Q: What does HSE06 hybrid DFT give for Ta5Mo (space group C2/m)?
A: The electronic density of states near the Fermi level (within about 0.2 eV) is 0.902 states/eV per atom.

Task: estimate the r2SCAN meta-GGA result for the Y4InSe3 (100) surface (space group No. 139) (11.6 Å thick layer) (remark: doubtful).
Answer: electronic density of states near the Fermi level (within about 0.2 eV) 0.311 states/eV per atom

Task: estimate the SCAN+rVV10 result for the MgNiP (100) surface (space group No. 129) (11.3 Å thick layer).
Answer: electronic density of states near the Fermi level (within about 0.2 eV) 0.568 states/eV per atom

Task: estimate the GGA-PBEsol result for the (100) surface of BaAuAgGe2 (space group I-4m2) (6.9 Å film).
Answer: electronic density of states near the Fermi level (within about 0.2 eV) 0.626 states/eV per atom

Task: estimate the HISS+SOC result for a thin (10-10)-oriented layer of Pd2AuCuSn4 (~11 Å thick).
Answer: electronic density of states near the Fermi level (within about 0.2 eV) 0.403 states/eV per atom

Task: estimate the GGA-PBEsol result for a (110) film of CrIr4 (about 8 Å thick ({210} on the underlying cubic axes), with Ni for the outermost Ir).
Answer: electronic density of states near the Fermi level (within about 0.2 eV) 1.258 states/eV per atom, spin polarization P close to the Fermi level 14.19 % and maximum site-projected spin moment 1.171 Bohr magnetons

Task: estimate the DFT-LDA result for URuGa (space group No. 189).
Answer: electronic density of states near the Fermi level (within about 0.2 eV) 1.891 states/eV per atom, spin polarization P close to the Fermi level 47.34 % and maximum site-projected spin moment 1.124 Bohr magnetons

Q: What does mBEEF give for the VMo2CrN4 (11-20) surface (space group No. 187) (6.9 Å thick layer)?
A: The electronic density of states near the Fermi level (within about 0.2 eV) is 0.636 states/eV per atom.